DFT results

Crystal & Space group & Case & Method & Result \\
\hline
CoZrNi$_2$Si$_4$ & Pmm2 & - & OFR2 & density of states N(E) averaged over approximately E$_F$ ± 0.2 eV 0.500 states/eV per atom \\
TiNb$_2$AlC$_2$ & P6$_3$/mmc & constrained to the TiMo$_2$AlC$_2$ lattice & DFT-HSE06 & calculated energy band gap 0.00 eV \\